monoclinic zirconium dioxide, La-for-Zr substitution, total spin moment of 2 μB in the +1 charge state and 1 μB in the 0 charge state by HSE06 hybrid DFT (remark: the same atoms are lower as another defect; the host also self-traps holes; from an extrapolated curve; such barriers missed their lab check, and real ones can be far lower) → classical capture barrier from the configuration-coordinate curves (hole capture at charge 0) 0.13 eV, Marcus capture barrier (hole capture at charge 0) 0.16 eV